{"formula": "amorphous Ga-Zn oxide (Ga:Zn = 1:5)", "case": "O atom (bonded to 1 Ga and 2 Zn; 3.01 Å from the defect) at an O vacancy (charge +2; the missing O was bonded to 4 Zn; nearest metals Zn at 2.4 Å, Zn at 2.5 Å, Zn at 2.5 Å, Zn at 2.7 Å and Zn at 3.6 Å)", "xc": "HSE06 on r2SCAN geometries", "remark": "such values missed their lab check; a learned potential made the glass", "¹⁷O quadrupolar coupling constant C_Q [MHz]": -3.84}